Calculated properties

## aqueous oxidation of the Si-H bond of Si(OH)-H on an edge of a ten-atom cage cut from silicon and capped with H, as on a (100) face (a cluster model of silicon) by ClO⁻, stepwise oxidation mechanism, 3 additional explicit waters, etchant concentration 1 mol/L
B3LYP-D4/C-PCM results
remark: this method missed its lab check; only the oxidant's O transfer was searched, and its Cl transfer may be much faster
Gibbs energy rise at 25 °C (between the two points that set ωB97M-V's barrier): 53.8 kJ/mol